Calculated properties

crystal & symmetry & case & method & result \\
\hline
Ni$_{2}$Si & No. 62 & He interstitial migration, at the highest-energy transition state for diffusion along [010], He coordinated by 3 Ni and 1 Si & DFT-r2SCAN & energy ħω of the lower of the two He modes transverse to the diffusion path (frozen lattice) 66 meV; higher vibrational energy ħω of He perpendicular to the migration path (host atoms fixed) 78 meV \\
CTi & No. 225 & He interstitial, minimum-energy configuration, He_C plus kicked-out C, He coordination 6 Ti + 4 C, off-lattice host C & DFT-r2SCAN & lowest of the three local vibrational mode energies of He (host atoms fixed) 43 meV; He vibrational energy ħω (middle of three modes, frozen host lattice) 45 meV; highest of the three localised-mode energies of helium (frozen host) 67 meV \\